formula, symmetry, case, method, result
TaSiC2, "Pm, No. 6", "+2% equibiaxial strain in (001), other strain components zero", DFT-LDA, mean distance to the nearest neighbour 1.943 Å; shortest distance from Si to its first shell of neighbours 1.871 Å; longest distance from Si to its first shell of neighbours 2.017 Å
LiCdAsO4, "I-4, No. 82", at the lattice parameters of LiMnAsO4, GGA-PBE, mean distance to the nearest neighbour 1.819 Å; mean distance from the Cd site to its 4 nearest neighbours 2.202 Å